Simulation summary

substitutional Co on Cu sites at the θ-CuAl₂ (101)[010] symmetric tilt boundary, 1.08 solute atoms per nm² | RPBE (remark: not checked against measurements; a lower structure of the clean boundary exists) | segregation energy at the most favourable site relative to the corresponding bulk CuAl₂ site, negative if bound: -0.19 eV